DFT results

RuAl (space group Pm-3m), free-standing 2.32 nm thick (110) film, 11 atomic layers, 300 K, current along [001]
functional: RPBE on rescaled r2SCAN geometries
remark: not checked against measurements; functionals differ widely on its moments
width-normalised Sharvin conductance GSh/W: 34.4 G₀/nm
specific ballistic conductance Gb/A: 1.13 ×10¹⁵ S/m²
Sharvin conductance per unit area relative to the bulk value: 0.914
conductivity relative to bulk at the same constant relaxation time: 0.755

a free-standing (110) film of 6 cation layers cut from tetragonal (P42/nmc) HfO2, indexed on a 3.6 × 3.6 × 5.2 Å cell, with 1 NH3 taken up on each face per 26 Å² cell
functional: PBEsol on r2SCAN+rVV10 geometries
remark: not checked against measurements; the film left that phase as it relaxed, and what it became depends on the search
surface excess energy per unit area relative to the parent crystal and gaseous NH3 at 0 K, averaged over both sides: 0.324 J/m^2
ΔE vs. bulk m-phase (P21/c) and free NH3 at 0 K: 222.5 meV per cation

vacancy-compensated Ca-doped Pca2₁ Hf0.5Zr0.5O2, Ca on 9.38% of cation sites and vacancies on 4.69% of O sites, stress-free, single Zr15Hf14Ca3O61 special quasirandom structure, collective polarization reversal through the Pbcm intermediate with oxygen crossing the cation planes
functional: HSE06 on r2SCAN+rVV10 geometries
remark: not checked against measurements; a more distorted form of the stress-free polar phase is lower
ferroelectric switching barrier: 144.6 meV per formula unit

amorphous InGaZnO4, In atom (bonded to 5 O; 3.52 Å from the defect) at an O vacancy holding one H (charge +1; as H on metal; the missing O was bonded to 2 In and 1 Ga; nearest metals Ga at 1.9 Å, In at 2.1 Å, In at 2.7 Å, In at 3.5 Å and In at 3.6 Å)
functional: HSE06 on r2SCAN geometries
remark: such values missed their lab check, which had only other elements; a learned potential made the glass
¹¹⁵In C_Q: 147 MHz